Relaxed structures from a DFT study of interstitial H in amorphous In-Sn-Zn oxide (In:Sn:Zn = 4:1:1)

They can include metastable forms and reference structures, such as a clean host or a free molecule. Learned potentials proposed many of the starting structures, and made any amorphous part.

A periodic cell (HIn40O90Sn10Zn10, charge +1), relaxed in HSE06:
151
Lattice="12.619 0 0 0 12.619 0 0 0 12.619" pbc="T T T"
O 9.662 7.645 0.11
O 0.394 9.36 0.118
In 11.607 4.856 0.155
Zn 2.465 1.006 0.304
O 3.622 5.921 0.262
O 11.758 2.786 0.477
O 7.898 9.995 0.516
O 9.485 0.546 0.583
O 3.482 9.897 0.89
In 0 11.24 0.909
In 2.625 4.249 1.014
O 6.795 5.04 0.985
O 11.935 6.773 1
In 4.052 7.944 1.034
O 9.796 4.927 1.366
O 3.944 0.584 1.455
O 7.13 2.22 1.695
O 4.359 3.356 1.748
O 10.622 10.842 1.727
O 1.824 2.319 1.795
O 12.007 0.46 1.936
Zn 9.973 7.137 1.961
Sn 12.519 2.331 2.308
In 3.701 11.336 2.308
Sn 10.052 0.021 2.478
Sn 6.137 3.956 2.518
In 7.635 10.182 2.551
O 1.353 11.067 2.593
O 1.977 5.263 2.75
In 0.491 6.812 2.695
O 2.301 7.868 2.814
O 5.601 10.674 2.843
O 8.069 12.285 2.835
O 4.946 7.816 2.907
Sn 3.684 1.863 2.998
O 11.986 4.07 3.033
O 9.397 8.805 3.05
O 12.346 8.715 3.246
In 9.808 4.103 3.348
O 9.688 1.853 3.357
Sn 7.461 1.508 3.579
O 7.733 3.705 3.816
O 9.989 6.216 3.804
O 3.107 0.146 3.924
O 5.527 2.099 3.86
Sn 1.495 9.397 3.893
O 5.112 4.967 3.955
In 3.676 6.527 3.971
In 10.9 9.962 4.033
In 0.933 12.453 4.145
O 0.128 1.701 4.229
H 10.933 6.24 4.18
O 7.186 9.086 4.293
Sn 5.232 9.337 4.312
O 3.308 10.166 4.274
O 10.494 12.024 4.36
O 2.815 2.912 4.497
In 1.155 4.435 4.484
O 12.446 6.222 4.64
In 8.715 7.799 4.812
O 0.211 10.661 5.055
O 7.885 1.126 5.516
In 9.993 1.288 5.455
O 9.873 3.609 5.553
In 4.374 3.804 5.569
O 2.785 5.483 5.607
O 4.669 7.777 5.601
O 1.601 8.341 5.627
O 7.644 6.33 5.714
O 10.437 8.624 5.79
In 3.625 11.842 5.8
O 5.345 10.678 5.881
O 1.59 0.097 6.216
Zn 0.729 1.912 6.183
In 7.92 4.362 6.231
In 12.345 7.64 6.255
O 0.507 3.87 6.356
O 6.156 3.381 6.634
O 4.41 0.937 6.738
O 11.471 1.316 6.833
In 6.325 7.394 6.988
In 3.217 8.455 7.016
In 11.144 4.326 7.063
O 7.765 8.927 7.11
In 0.629 10.976 7.148
In 6.441 1.357 7.324
O 2.731 10.512 7.316
Zn 6.421 10.305 7.442
O 3.521 3.798 7.611
In 1.756 5.252 7.562
O 12.13 6.064 7.687
O 12.252 9.202 7.809
In 9.735 9.046 7.858
O 9.11 4.579 8.066
Sn 3.265 1.741 8.158
O 6.567 5.744 8.2
O 5.02 8.649 8.174
O 8.21 1.729 8.34
O 1.321 2.139 8.264
O 2.097 7.269 8.294
O 9.969 10.976 8.495
O 6.68 11.937 8.507
Sn 12.028 1.42 8.756
O 12.594 12.105 8.835
O 11.437 3.334 8.887
O 5.036 2.204 9.03
In 5.154 4.459 8.964
O 9.71 7.342 8.963
Zn 3.258 11.007 9.111
In 8.715 12.468 9.064
Zn 8.241 6.136 9.162
Zn 0.826 8.493 9.246
In 9.373 3.094 9.533
O 3.033 0.315 9.552
O 1.828 4.821 9.596
Zn 11.201 6.26 9.569
O 10.321 1.114 9.877
O 1.509 10.242 9.939
Zn 11.39 10.909 9.916
O 4.453 6.17 10.115
In 4.955 8.346 10.288
O 6.921 9.284 10.353
Zn 1.287 12.397 10.392
O 12.574 7.291 10.619
O 4.371 10.444 10.555
In 6.282 11.287 10.647
O 0.21 1.542 10.699
In 1.224 3.275 10.694
In 2.406 6.263 10.935
O 5.709 3.854 10.955
O 10.462 5.01 11.029
O 10.511 9.542 11.034
In 4.767 2.035 11.098
O 7.633 6.179 11.085
O 8.238 12.058 11.068
O 3.048 8.114 11.406
O 8.67 2.84 11.506
O 5.911 0.511 11.714
O 2.898 2.566 11.783
In 2.334 10.004 11.832
O 11.46 11.868 11.765
In 11.014 1.271 11.896
In 7.792 8.231 11.908
In 5.577 5.662 11.955
Sn 11.545 8.194 12.09
O 1.081 4.757 12.226
In 8.573 4.795 12.325
O 5.729 7.754 12.343
O 1.629 12.031 12.306
In 9.565 10.967 12.351
In 7.658 1.266 12.507

A periodic cell (HIn40O90Sn10Zn10, charge -1), relaxed in r2SCAN:
151
Lattice="12.619 0 0 0 12.619 0 0 0 12.619" pbc="T T T"
In 11.656 4.855 0.097
O 9.698 7.636 0.054
O 0.463 9.378 0.052
O 3.627 5.881 0.256
Zn 2.425 1.054 0.379
O 7.884 9.952 0.402
O 11.726 2.774 0.467
O 9.468 0.55 0.568
O 3.555 9.909 0.834
In 0.03 11.262 0.804
O 6.797 4.786 0.928
In 2.603 4.236 1.036
O 12 6.795 0.969
In 4.037 7.916 0.972
O 9.855 4.88 1.244
O 3.931 0.611 1.534
O 10.681 10.879 1.655
O 4.342 3.362 1.801
O 7.065 1.966 1.94
O 1.745 2.338 1.853
Zn 9.952 7.12 1.874
O 12.19 0.416 1.988
In 3.724 11.321 2.287
Sn 10.114 0.074 2.421
Sn 12.335 2.405 2.353
In 7.694 10.058 2.471
O 1.383 10.995 2.5
Sn 6.183 3.862 2.631
O 5.657 10.563 2.721
O 2.054 5.29 2.792
In 0.367 6.755 2.809
O 2.224 7.872 2.781
O 4.918 7.781 2.851
O 8.226 12.111 2.854
O 12.095 4.274 2.957
O 9.439 8.916 2.975
Sn 3.57 1.924 3.059
O 10.265 2.019 3.126
In 9.85 4.272 3.297
O 12.329 8.731 3.435
O 9.902 6.323 3.578
Sn 6.942 0.892 3.704
O 7.819 3.965 3.834
In 3.635 6.501 3.914
Sn 1.537 9.426 3.881
In 0.78 12.503 3.875
O 2.943 0.173 3.952
O 5.406 2.319 3.995
O 5.153 5.027 3.987
In 10.863 10.021 4.04
O 3.385 10.188 4.197
H 5.796 12.343 4.17
O 0.167 1.798 4.271
O 7.218 8.956 4.25
Sn 5.276 9.278 4.261
O 10.686 12.114 4.3
In 1.184 4.428 4.519
O 2.752 2.925 4.608
In 8.812 7.693 4.687
O 0.004 6.197 4.792
O 0.445 10.871 5.114
In 10.128 1.453 5.289
O 8.003 1.262 5.389
O 9.991 3.64 5.475
In 4.402 3.839 5.578
O 2.834 5.522 5.646
O 4.696 7.759 5.572
O 1.637 8.44 5.644
In 3.679 11.851 5.737
O 10.43 8.689 5.778
O 5.383 10.623 5.849
O 7.793 6.359 5.851
In 7.943 4.307 6.011
Zn 0.787 1.928 6.136
In 12.354 7.699 6.222
O 0.527 3.844 6.42
O 4.555 0.93 6.608
O 1.919 0.418 6.66
O 6.175 3.488 6.742
O 11.561 1.234 6.775
In 11.153 4.431 7.022
In 6.372 7.431 6.955
In 3.258 8.466 6.99
O 7.754 9.004 7.162
In 0.725 11.043 7.206
O 2.811 10.562 7.284
In 6.43 1.411 7.369
Zn 6.375 10.317 7.486
O 3.48 3.739 7.574
In 1.785 5.273 7.553
O 12.125 6.14 7.706
O 12.281 9.251 7.796
In 9.728 9.046 7.852
Sn 3.173 1.606 7.977
O 9.069 4.583 7.974
O 5.025 8.691 8.164
O 8.209 1.733 8.311
O 6.481 5.889 8.312
O 2.131 7.305 8.287
O 10.001 10.983 8.488
O 1.35 2.269 8.564
O 6.659 11.929 8.551
Sn 12.043 1.464 8.722
O 11.395 3.36 8.813
O 4.986 2.124 8.918
In 5.171 4.392 8.884
O 0.019 12.142 8.857
O 9.708 7.349 9.005
In 8.712 12.46 9.037
Zn 8.241 6.122 9.072
Zn 3.328 11.01 9.094
Zn 0.846 8.495 9.214
In 9.361 3.125 9.474
O 3.104 0.313 9.58
O 1.71 4.906 9.579
Zn 11.221 6.247 9.555
O 10.307 1.12 9.787
O 1.558 10.245 9.871
Zn 11.424 10.932 9.892
O 4.402 6.082 10.123
In 4.969 8.243 10.251
O 6.934 9.218 10.291
Zn 1.318 12.486 10.389
In 1.292 3.228 10.598
O 0.008 7.273 10.595
O 4.394 10.396 10.555
O 0.144 1.547 10.74
In 6.322 11.219 10.688
O 5.708 3.723 10.88
In 4.684 1.886 10.955
O 10.477 4.961 10.951
O 7.639 6.092 11.041
In 2.359 6.254 10.96
O 10.572 9.538 10.989
O 8.253 12.057 11.059
O 3.071 8.096 11.426
O 8.727 2.735 11.508
O 11.443 11.913 11.717
O 5.879 0.453 11.755
In 10.912 1.34 11.822
O 2.903 2.545 11.801
In 7.815 8.148 11.828
In 2.409 10.034 11.771
In 5.564 5.527 11.935
Sn 11.605 8.195 12.069
O 1.104 4.728 12.2
In 8.587 4.722 12.277
O 5.758 7.652 12.31
In 9.585 10.949 12.316
O 1.693 12.062 12.272
In 7.589 1.264 12.593

A periodic cell (HIn40O90Sn10Zn10, charge -1), relaxed in HSE06:
151
Lattice="12.619 0 0 0 12.619 0 0 0 12.619" pbc="T T T"
In 11.677 4.85 0.115
O 9.707 7.645 0.066
O 0.451 9.375 0.06
O 3.638 5.883 0.264
Zn 2.423 1.046 0.381
O 7.913 9.931 0.428
O 11.745 2.764 0.469
O 9.488 0.584 0.557
O 3.543 9.895 0.839
In 0.027 11.255 0.807
O 6.803 4.771 0.922
O 12.009 6.795 0.982
In 4.066 7.921 0.971
In 2.604 4.248 1.06
O 9.873 4.853 1.244
O 3.913 0.595 1.546
O 10.674 10.895 1.615
O 4.338 3.356 1.795
O 7.067 1.972 1.93
O 1.745 2.343 1.855
Zn 9.959 7.152 1.889
O 12.194 0.408 1.991
In 3.734 11.308 2.286
Sn 10.121 0.065 2.409
Sn 12.336 2.392 2.358
In 7.702 10.072 2.484
O 1.395 10.997 2.503
Sn 6.182 3.857 2.621
O 5.655 10.547 2.719
O 2.042 5.312 2.786
In 0.383 6.803 2.81
O 2.219 7.888 2.825
O 8.228 12.124 2.812
O 4.894 7.782 2.86
O 12.093 4.241 2.985
O 9.448 8.954 3.021
Sn 3.576 1.923 3.052
O 10.278 2.002 3.125
In 9.851 4.279 3.294
O 12.333 8.774 3.438
O 9.854 6.327 3.57
Sn 6.96 0.903 3.686
O 7.818 3.974 3.816
In 3.631 6.499 3.918
Sn 1.538 9.445 3.9
In 0.821 12.504 3.863
O 2.965 0.18 3.964
O 5.408 2.312 3.967
O 5.14 5.016 3.967
In 10.867 10.023 4.098
H 5.822 12.346 4.127
O 7.202 8.932 4.222
O 3.387 10.196 4.195
O 0.177 1.768 4.263
Sn 5.272 9.276 4.258
O 10.655 12.096 4.289
In 1.179 4.454 4.513
O 2.757 2.947 4.577
In 8.8 7.696 4.694
O 0.013 6.231 4.773
O 0.457 10.903 5.121
O 8.033 1.258 5.343
In 10.132 1.455 5.268
O 9.981 3.653 5.475
In 4.398 3.84 5.561
O 2.831 5.521 5.638
O 4.691 7.772 5.576
O 1.622 8.475 5.66
In 3.687 11.855 5.741
O 10.427 8.672 5.8
O 5.378 10.62 5.836
O 7.785 6.363 5.858
In 7.935 4.316 5.988
Zn 0.772 1.937 6.128
In 12.364 7.69 6.245
O 0.525 3.864 6.408
O 4.561 0.908 6.644
O 1.931 0.44 6.661
O 6.179 3.466 6.69
O 11.54 1.279 6.777
In 11.142 4.408 7.032
In 6.354 7.422 6.957
In 3.253 8.471 6.989
O 7.729 8.99 7.152
In 0.743 11.032 7.207
O 2.82 10.568 7.285
In 6.404 1.438 7.401
Zn 6.362 10.316 7.477
O 3.489 3.741 7.559
In 1.785 5.26 7.554
O 12.102 6.122 7.698
In 9.688 9.028 7.848
O 12.308 9.255 7.793
Sn 3.16 1.603 7.977
O 9.044 4.546 7.984
O 2.115 7.292 8.245
O 5.011 8.675 8.171
O 8.193 1.68 8.312
O 6.457 5.864 8.286
O 9.977 10.95 8.491
O 1.343 2.282 8.555
O 6.66 11.902 8.577
Sn 12.042 1.466 8.72
O 11.365 3.345 8.816
O 0.011 12.146 8.833
O 4.961 2.143 8.924
In 5.122 4.422 8.898
O 9.681 7.337 8.983
Zn 8.22 6.093 9.07
Zn 3.326 11.014 9.109
In 8.707 12.43 9.05
Zn 0.857 8.485 9.217
In 9.333 3.076 9.452
O 3.085 0.313 9.559
O 1.778 4.897 9.588
Zn 11.201 6.26 9.563
O 10.309 1.108 9.792
O 1.565 10.244 9.885
Zn 11.417 10.921 9.879
O 4.422 6.115 10.139
In 4.969 8.261 10.263
O 6.922 9.214 10.329
Zn 1.31 12.476 10.387
In 1.317 3.224 10.596
O 12.608 7.285 10.598
O 4.402 10.401 10.567
O 0.15 1.56 10.72
In 6.323 11.223 10.688
O 5.657 3.756 10.868
In 4.702 1.906 10.959
O 10.506 4.993 10.993
In 2.401 6.235 10.986
O 10.58 9.536 11.011
O 7.648 6.098 11.059
O 8.257 12.028 11.065
O 3.068 8.094 11.423
O 8.682 2.767 11.473
O 5.917 0.488 11.732
O 11.454 11.909 11.708
In 10.95 1.323 11.82
O 2.908 2.508 11.779
In 7.816 8.15 11.85
In 2.396 10.02 11.784
In 5.585 5.535 11.946
Sn 11.605 8.189 12.075
O 1.126 4.715 12.203
In 8.618 4.734 12.273
O 5.767 7.647 12.326
In 9.591 10.942 12.315
O 1.684 12.049 12.274
In 7.614 1.284 12.595

A periodic cell (HIn40O90Sn10Zn10, charge -1), relaxed in r2SCAN:
151
Lattice="12.619 0 0 0 12.619 0 0 0 12.619" pbc="T T T"
In 7.63 1.257 0.012
In 11.617 4.838 0.116
O 9.691 7.651 0.078
O 0.454 9.381 0.096
O 3.588 5.909 0.27
Zn 2.403 1.06 0.368
O 11.809 2.748 0.433
O 7.888 9.967 0.436
O 9.507 0.553 0.575
O 3.525 9.928 0.867
In 0.035 11.268 0.868
In 2.588 4.249 1.037
O 6.789 4.86 0.978
O 11.987 6.77 0.956
In 3.983 7.934 1.02
O 9.832 4.812 1.24
O 3.94 0.64 1.481
O 10.675 10.878 1.684
O 1.754 2.353 1.847
O 4.355 3.392 1.784
O 7.064 2.001 1.948
Zn 9.95 7.199 1.905
O 12.171 0.409 2.035
In 3.705 11.358 2.305
Sn 12.34 2.386 2.368
Sn 10.109 0.076 2.451
In 7.666 10.083 2.505
O 1.383 11.038 2.56
Sn 6.186 3.891 2.653
O 5.621 10.573 2.747
O 2.058 5.263 2.818
In 0.35 6.692 2.801
O 2.219 7.837 2.755
O 8.182 12.15 2.794
O 12.089 4.281 2.91
O 4.901 7.784 2.882
Sn 3.584 1.942 3.03
O 9.412 8.945 3.01
O 10.255 2.037 3.135
In 9.839 4.277 3.301
O 12.294 8.661 3.317
O 9.87 6.332 3.566
Sn 6.916 0.903 3.7
Sn 1.482 9.382 3.837
O 3.057 0.172 3.907
O 7.812 3.976 3.862
In 3.62 6.494 3.941
O 5.402 2.335 3.993
O 5.146 5.035 4.015
In 10.892 10.017 4.051
In 0.856 12.505 4.064
O 3.322 10.163 4.23
H 5.791 12.347 4.193
O 0.202 1.843 4.276
O 7.182 8.978 4.285
Sn 5.233 9.29 4.282
O 10.545 12.13 4.35
In 1.174 4.375 4.522
O 2.773 2.909 4.619
In 8.779 7.699 4.691
O 12.617 6.159 4.795
O 0.191 10.699 5.004
In 10.057 1.457 5.296
O 7.933 1.259 5.423
O 9.969 3.652 5.489
In 4.4 3.836 5.599
O 4.671 7.763 5.598
O 1.594 8.423 5.637
O 2.833 5.498 5.674
O 10.41 8.653 5.785
In 3.611 11.841 5.763
O 7.771 6.369 5.87
O 5.335 10.649 5.871
In 7.934 4.319 6.04
O 1.585 0.102 6.189
Zn 0.774 1.918 6.208
In 12.317 7.658 6.219
O 0.522 3.861 6.43
O 4.431 0.932 6.715
O 6.17 3.456 6.747
O 11.478 1.297 6.781
In 6.351 7.444 6.976
In 3.22 8.464 6.999
In 11.153 4.387 7.053
In 0.624 10.982 7.103
O 7.726 9.019 7.19
O 2.738 10.537 7.309
In 6.437 1.397 7.371
Zn 6.346 10.331 7.495
In 1.757 5.287 7.555
O 3.526 3.775 7.651
O 12.12 6.117 7.729
In 9.713 9.047 7.847
O 12.241 9.216 7.803
O 9.091 4.578 8.008
Sn 3.284 1.729 8.155
O 4.995 8.698 8.182
O 8.22 1.743 8.333
O 1.337 2.114 8.296
O 6.505 5.88 8.31
O 2.114 7.299 8.323
O 9.981 10.981 8.5
O 6.643 11.962 8.54
Sn 12.011 1.411 8.705
O 12.609 12.098 8.812
O 11.456 3.339 8.865
O 5.07 2.158 9.045
In 5.189 4.444 8.959
O 9.703 7.361 9.016
Zn 8.247 6.131 9.102
Zn 3.287 10.997 9.092
In 8.705 12.467 9.056
Zn 0.823 8.512 9.226
In 9.386 3.132 9.517
O 3.073 0.305 9.576
O 1.776 4.835 9.575
Zn 11.206 6.257 9.566
O 10.307 1.116 9.826
O 1.521 10.252 9.917
Zn 11.424 10.902 9.892
O 4.404 6.121 10.151
In 4.947 8.285 10.281
O 6.909 9.25 10.32
Zn 1.294 12.415 10.369
O 0.01 7.27 10.605
O 4.368 10.433 10.564
O 0.194 1.517 10.668
In 1.209 3.256 10.651
In 6.3 11.254 10.698
O 10.454 4.952 10.946
In 2.339 6.27 10.942
O 5.736 3.806 10.963
O 10.572 9.53 11.006
In 4.748 1.989 11.118
O 7.624 6.139 11.068
O 8.25 12.048 11.074
O 3.047 8.113 11.431
O 8.691 2.753 11.523
O 11.468 11.891 11.728
O 5.904 0.477 11.792
In 10.968 1.305 11.836
O 2.879 2.572 11.792
In 2.387 10.043 11.804
In 7.797 8.181 11.862
In 5.546 5.603 12.002
Sn 11.61 8.192 12.091
O 1.078 4.757 12.196
In 8.543 4.733 12.29
In 9.594 10.946 12.338
O 1.666 12.07 12.282
O 5.727 7.71 12.354

A periodic cell (HIn40O90Sn10Zn10, charge -1), relaxed in HSE06:
151
Lattice="12.619 0 0 0 12.619 0 0 0 12.619" pbc="T T T"
In 7.652 1.3 0.01
In 11.629 4.842 0.145
O 9.7 7.66 0.095
O 0.441 9.377 0.098
O 3.6 5.919 0.286
Zn 2.404 1.048 0.385
O 11.875 2.743 0.405
O 9.524 0.601 0.544
O 7.917 9.945 0.465
O 3.502 9.92 0.882
In 0.029 11.258 0.868
O 6.792 4.848 0.973
O 11.985 6.777 0.976
In 4 7.942 1.027
In 2.601 4.269 1.08
O 9.85 4.699 1.228
O 3.933 0.625 1.499
O 10.659 10.896 1.618
O 4.353 3.387 1.79
O 7.067 2.014 1.937
O 1.763 2.361 1.859
O 12.159 0.415 1.985
Zn 9.976 7.346 1.95
In 3.713 11.35 2.315
Sn 10.119 0.073 2.417
Sn 12.346 2.373 2.362
In 7.67 10.111 2.517
Sn 6.185 3.891 2.648
O 1.373 11.043 2.576
O 2.053 5.288 2.829
In 0.364 6.733 2.803
O 2.21 7.851 2.786
O 5.618 10.56 2.752
O 8.191 12.169 2.75
O 12.096 4.25 2.933
O 4.872 7.785 2.897
Sn 3.591 1.937 3.033
O 10.273 2.024 3.123
O 9.426 9.007 3.071
In 9.838 4.295 3.29
O 12.288 8.697 3.318
O 9.807 6.351 3.53
Sn 6.941 0.921 3.68
O 7.81 3.99 3.844
O 3.083 0.171 3.916
Sn 1.478 9.391 3.854
O 5.407 2.33 3.97
O 5.132 5.026 4.003
In 3.616 6.495 3.956
In 10.905 10.025 4.132
H 5.824 12.355 4.144
In 0.892 12.489 4.077
O 7.168 8.951 4.247
O 3.32 10.163 4.229
O 0.207 1.793 4.256
Sn 5.23 9.285 4.282
O 10.54 12.118 4.312
In 1.17 4.404 4.522
O 2.775 2.921 4.602
In 8.764 7.7 4.706
O 12.614 6.191 4.777
O 0.194 10.701 5.025
In 10.075 1.46 5.259
O 7.974 1.263 5.37
O 9.962 3.669 5.478
In 4.395 3.836 5.587
O 4.67 7.772 5.607
O 1.592 8.433 5.645
O 2.831 5.493 5.68
O 10.407 8.631 5.812
In 3.618 11.834 5.769
O 7.762 6.365 5.88
O 5.334 10.644 5.857
In 7.924 4.316 6.013
O 1.6 0.073 6.174
Zn 0.765 1.915 6.183
In 12.333 7.651 6.243
O 0.508 3.881 6.413
O 4.427 0.914 6.747
O 6.171 3.424 6.693
O 11.464 1.311 6.768
In 6.334 7.427 6.985
In 3.217 8.457 7.005
In 11.135 4.379 7.05
In 0.654 10.976 7.114
O 7.705 8.999 7.176
O 2.758 10.527 7.319
In 6.41 1.412 7.406
Zn 6.337 10.324 7.487
In 1.747 5.261 7.571
O 3.531 3.777 7.656
O 12.103 6.101 7.723
In 9.674 9.023 7.848
O 12.277 9.218 7.801
O 9.062 4.544 8.01
Sn 3.275 1.733 8.159
O 1.331 2.088 8.213
O 4.986 8.676 8.193
O 8.209 1.689 8.323
O 6.477 5.854 8.299
O 2.105 7.273 8.296
O 9.96 10.946 8.494
O 6.645 11.941 8.553
Sn 12.015 1.419 8.685
O 11.414 3.324 8.843
O 12.599 12.105 8.795
O 5.053 2.17 9.05
In 5.134 4.478 8.986
O 9.68 7.342 8.995
Zn 8.228 6.1 9.1
Zn 3.287 11.007 9.111
In 8.709 12.438 9.059
Zn 0.839 8.502 9.231
In 9.357 3.082 9.487
O 3.054 0.316 9.564
O 1.797 4.813 9.604
Zn 11.194 6.261 9.575
O 10.317 1.11 9.829
O 1.53 10.255 9.93
Zn 11.416 10.891 9.871
O 4.407 6.156 10.171
In 4.946 8.305 10.297
O 6.898 9.247 10.358
Zn 1.284 12.411 10.369
O 0.213 1.545 10.623
O 0 7.28 10.611
O 4.381 10.443 10.578
In 1.222 3.272 10.732
In 6.305 11.259 10.695
O 5.655 3.837 10.96
O 10.49 4.985 10.989
In 2.369 6.26 10.964
O 10.579 9.525 11.018
In 4.756 1.995 11.119
O 7.628 6.148 11.088
O 8.257 12.014 11.064
O 3.041 8.116 11.43
O 8.609 2.803 11.463
O 11.485 11.885 11.704
O 5.947 0.512 11.769
In 11.028 1.284 11.83
O 2.889 2.539 11.794
In 2.373 10.036 11.818
In 7.793 8.182 11.887
In 5.558 5.614 12.021
Sn 11.608 8.187 12.092
O 1.106 4.775 12.234
In 8.571 4.752 12.288
In 9.599 10.943 12.322
O 1.657 12.062 12.287
O 5.728 7.709 12.373
